Ir₂Ga₂Sn (012) (Pcca, orthorhombic), slab: large; RPBE; hydrogen adsorption energy calculated with the RPBE functional: -0.16 eV
LiMgNiSb (111) (F4̄3m, cubic); RPBE; hydrogen adsorption energy calculated with the RPBE functional: -0.42 eV
IrIn3 (P42/mnm), (100) surface; RPBE; hydrogen adsorption energy calculated with the RPBE functional: -0.69 eV; sulfur adsorption energy calculated with the RPBE functional: -1.00 eV; RPBE adsorption energy difference E_ads(H) − E_ads(S): 0.31 eV
Ni₄N (tetranickel nitride) (Pm3̄m, cubic), (100) slab; RPBE; hydrogen adsorption energy calculated with the RPBE functional: -0.50 eV
AgCoTe₄ (010) (P2₁/c, monoclinic), slab: large; RPBE; hydrogen adsorption energy calculated with the RPBE functional: 0.08 eV; chlorine adsorption energy calculated with the RPBE functional: -0.16 eV; RPBE adsorption energy difference E_ads(H) − E_ads(Cl): 0.23 eV
NaLi₅Ni₆Sn₆ (001) (P2₁/m, monoclinic); RPBE; hydrogen adsorption energy calculated with the RPBE functional: -0.24 eV
YNiGe₂ (131) (Cmcm, orthorhombic); RPBE; hydrogen adsorption energy calculated with the RPBE functional: 0.02 eV
Ta₂Si (ditantalum silicide) (I4/mcm, tetragonal), (112) slab, slab: large; RPBE; hydrogen adsorption energy calculated with the RPBE functional: -1.12 eV
ZrTiSi₄ (Amm2, orthorhombic), slab: large; RPBE; hydrogen adsorption energy calculated with the RPBE functional: -0.44 eV
Ac₅InAs₄ (010) (Cmcm, orthorhombic); RPBE; hydrogen adsorption energy calculated with the RPBE functional: -0.31 eV
PdPtB (P212121), (110) surface; RPBE; hydrogen adsorption energy calculated with the RPBE functional: -0.34 eV
LaAgO2 (R-3m), (01-12) surface; RPBE; hydrogen adsorption energy calculated with the RPBE functional: 0.34 eV
Cu₄TeSe₅ (201) (Pmmn, orthorhombic); RPBE; hydrogen adsorption energy calculated with the RPBE functional: -0.02 eV; sulfur adsorption energy calculated with the RPBE functional: 0.24 eV; RPBE adsorption energy difference E_ads(H) − E_ads(S): -0.26 eV
Ni4Cd2Ga3 (I4/mmm), (001) surface, slab: large; RPBE; hydrogen adsorption energy calculated with the RPBE functional: 0.46 eV
CaMgNi₄ (111) (F4̄3m, cubic); RPBE; hydrogen adsorption energy calculated with the RPBE functional: -0.69 eV; nitrogen adsorption energy calculated with the RPBE functional: -0.96 eV; RPBE adsorption energy difference E_ads(H) − E_ads(N): 0.27 eV
Ta7WSi16 (P222), (101) surface; RPBE; hydrogen adsorption energy calculated with the RPBE functional: -0.14 eV; nitrogen adsorption energy calculated with the RPBE functional: -0.58 eV; RPBE adsorption energy difference E_ads(H) − E_ads(N): 0.44 eV
MnN (Cm), (010) surface; RPBE; hydrogen adsorption energy calculated with the RPBE functional: -0.56 eV; OH adsorption energy (RPBE): 0.21 eV; DFT-RPBE adsorption energy of atomic hydrogen minus that of OH: -0.77 eV
Ni₂Ge (dinickel germanide) (P6₃/mmc, hexagonal); RPBE (remark: −0.43 eV on another face); hydrogen adsorption energy calculated with the RPBE functional: 0.04 eV
Pd₆AuAl (112) (P4/mmm, tetragonal); RPBE; hydrogen adsorption energy calculated with the RPBE functional: -0.39 eV; OH adsorption energy (RPBE): 0.04 eV; DFT-RPBE adsorption energy of atomic hydrogen minus that of OH: -0.43 eV
CoPd₇ (114) (I4/mmm, tetragonal); RPBE; hydrogen adsorption energy calculated with the RPBE functional: -0.40 eV
VMo₉As₈ (110) (P4/m, tetragonal), slab: large; RPBE; hydrogen adsorption energy calculated with the RPBE functional: 0.11 eV; nitrogen adsorption energy calculated with the RPBE functional: 0.29 eV; RPBE adsorption energy difference E_ads(H) − E_ads(N): -0.18 eV
MgPd₂Pb₂ (0001) (P3̄m1, trigonal), slab: large; RPBE (remark: relaxed again to a c axis 7% longer than its try's); hydrogen adsorption energy calculated with the RPBE functional: 0.18 eV; CO adsorption energy (RPBE): -0.32 eV; DFT-RPBE adsorption energy of atomic hydrogen minus that of CO: 0.50 eV
LaPtGe (112) (I4₁md, tetragonal); RPBE; hydrogen adsorption energy calculated with the RPBE functional: -0.32 eV; CH₃ adsorption energy (RPBE): 0.67 eV; DFT-RPBE adsorption energy of atomic hydrogen minus that of CH₃: -0.98 eV
breithauptite (nickel monoantimonide) (P6₃/mmc, hexagonal), (202̄1) slab; RPBE; hydrogen adsorption energy calculated with the RPBE functional: -0.18 eV